crystal, space group, functional, result
AuNiLa, "P2_1/c, No. 14", DFT-r2SCAN, mean Bader charge (La) 1.44 e; mean Bader charge (Ni) -0.51 e; mean Bader charge (Au) -0.94 e
Ag6Mg6Ca, "Immm, No. 71", DFT-r2SCAN, mean Bader charge (Ca) 1.36 e; mean Bader charge (Mg) 1.28 e; mean Bader charge (Ag) -1.51 e
TcK4O5, "I4, No. 79", DFT-r2SCAN, mean Bader charge (K) 0.83 e; mean Bader charge (Tc) 2.39 e; mean Bader charge (O) -1.15 e
FeP3O9, P-1, r²SCAN+U, mean Bader charge (Fe) 2.08 e; mean Bader charge (P) 3.88 e; mean Bader charge (O) -1.52 e
Sn6Nb6Y, "Immm, No. 71", DFT-r2SCAN, mean Bader charge (Y) 1.61 e; mean Bader charge (Nb) 0.48 e; mean Bader charge (Sn) -0.75 e
ZnTa3, "P4/mmm, No. 123", DFT-r2SCAN, mean Bader charge (Ta) 0.23 e; mean Bader charge (Zn) -0.68 e
SrCu3Ti4O12, Im-3, r²SCAN+U, mean Bader charge (Sr) 1.58 e; mean Bader charge (Cu) 1.23 e; mean Bader charge (Ti) 2.40 e; mean Bader charge (O) -1.24 e
NdLi3Sb2, "P-3m1, No. 164", DFT-r2SCAN, mean Bader charge (Li) 0.86 e; mean Bader charge (Nd) 1.61 e; mean Bader charge (Sb) -2.10 e
RePr2O5, "I4/m, No. 87", DFT-r2SCAN, mean Bader charge (Pr) 2.27 e; mean Bader charge (Re) 1.94 e; mean Bader charge (O) -1.30 e
AuLaSrSe2S, "Cmcm, No. 63", r²SCAN+rVV10, mean Bader charge (Sr) 1.54 e; mean Bader charge (La) 1.83 e; mean Bader charge (Au) -0.19 e; mean Bader charge (Se) -1.06 e; mean Bader charge (S) -1.07 e
ZnAuAg4, "Amm2, No. 38", DFT-r2SCAN, mean Bader charge (Ag) 0.01 e; mean Bader charge (Au) -0.30 e; mean Bader charge (Zn) 0.28 e
Al2CuPd3Hf2, "P3m1, No. 156", DFT-r2SCAN, mean Bader charge (Hf) 1.79 e; mean Bader charge (Pd) -1.90 e; mean Bader charge (Cu) -1.04 e; mean Bader charge (Al) 1.58 e